crystal & symmetry & case & theory & result \\
\hline
Au4Bi4O4Se3S & Imm2 & - & r²SCAN & average distance between Se and its 2 nearest neighbours 2.510 Å \\
InGa$_{4}$AsSb$_{4}$(11$\bar{2}$0) surface & No. 160 & 6.5 Å film & BEEF-vdW & ionization potential (IP) 4.93 eV \\